First-principles data

crystal & space group & case & functional & theoretical largest eigenvalue gap in the neighborhood of the Fermi level [eV] & theoretical HOMO-LUMO energy gap ΔE_HL [eV] & lab value \\
\hline
ordered Ge0.25Si0.75 & Cmcm & P substitutional on Si (next to 2 Ge and 2 Si), with 4.17% phosphorus & GFN1-xTB (tight binding) & 0.276 & 0.000 & - \\
cuprite-type Ag2O & - & F substitutional on O, with 25% fluorine & GGA-PBEsol & 0.457 & 0.000 & undoped Ag2O (Pn-3m): band gap 1.2 eV (300 K) \\